{"formula": "HfSi3O8", "sg": "C2", "case": "-1.6% [001] uniaxial strain", "xc": "DFT (PBE)", "strain energy [meV per atom]": 0.737, "uniaxial tensile stress (negative in compression) [GPa]": -0.534}
{"formula": "BaAgAs", "sg": "P6_3/mmc", "case": "under biaxial strain of +3% in the (10-10) plane", "xc": "DFT-LDA", "strain energy [meV per atom]": 14.45, "average in-plane normal stress (+ tensile, − compressive) [GPa]": 2.933}
{"formula": "marcasite FeS2", "sg": "Pnnm", "case": "uniaxially strained by +1.6% along [001], zero transverse strain", "xc": "PET-MAD-S 1.6+D3(BJ) (machine-learned potential)", "strain energy [meV per atom]": 3.264, "uniaxial tensile stress (negative in compression) [GPa]": 4.842}
{"formula": "β-Lu2Si2O7", "case": "under biaxial strain of +3% in the (001) plane", "xc": "SevenNet-l3i5 (machine-learned potential)", "strain energy [meV per atom]": 14.93, "average in-plane normal stress (+ tensile, − compressive) [GPa]": 6.140}